InTi2B2 in P-6m2, No. 187 by r2SCAN meta-GGA -> incompressibility 156 GPa
In2AuAgHf2 in P-4m2, No. 115 by r2SCAN meta-GGA -> formation energy -0.27 eV per atom
AcBN2 in R-3c, No. 167 by r2SCAN+rVV10 -> formation energy -1.51 eV per atom
RbCsTe in Pnma, No. 62 by r2SCAN+rVV10 -> formation energy -1.25 eV per atom